Within DFT (r2SCAN), palladium impurity at the CSL Σ7 (21-30)[0001] symmetric tilt boundary in close-packed hexagonal ruthenium (Ru substitutional site, 2.1 Å off the boundary plane, 1 solute/0.61 nm²) (remark: this method missed its lab check) is found to have a segregation energy from a substitutional site in bulk Ru (negative if bound) of -0.25 eV.
Mn at the coincidence interface of Ru(0001) with two sheets of graphene (one solute atom per 0.82 nm², matched at 13:16 surface cells, rotated by 13.9°, graphene strained by -1% and -1%) was studied in rev-vdW-DF2 (remark: not checked against measurements; an idealized interface, with no sites tried inside the graphene), where its segregation energy from a substitutional site in bulk Ru (negative if bound) (most stable site) equals -0.33 eV.
Within DFT (r2SCAN), Al at the coincidence-site interface formed by Ru(0001) and wurtzite-type AlN(000-1) with N termination (substitutional at the Ru site under greatest compression, 0.76 nm² per solute, 4:3 supercell matching, rotation 30°, in-plane strain in AlN of 0.5% and 0.5%) (remark: not checked against measurements; an idealized interface, with no sites tried inside the AlN) is found to have a segregation energy from a substitutional site in bulk Ru (negative if bound) of 0.28 eV.
Sn at the Ru(0001)/O-terminated α-quartz SiO2(0001) coincidence interface (substitutional at the Ru site under greatest compression, 0.82 nm² per solute, 13:4 supercell matching, rotation 13.9°, in-plane strain in SiO2 of -0.9% and -0.9%) was studied in DFT (r2SCAN) (remark: not checked against measurements; an idealized interface, with no sites tried inside the SiO2), where its segregation energy from a substitutional site in bulk Ru (negative if bound) equals -1.19 eV.
Fe at the Ru(0001)/TiN(111) coincidence interface with Ti-terminated TiN (areal solute density 1/1.01 nm⁻², commensurate 16:13 surface cells, θ = 13.9°, ε(TiN) = 0.3%, 0.3%) was studied in DFT (PBEsol) (remark: not checked against measurements; an idealized interface, with no sites tried inside the TiN), where its segregation energy from a substitutional site in bulk Ru (negative if bound) (most stable site) equals -0.22 eV.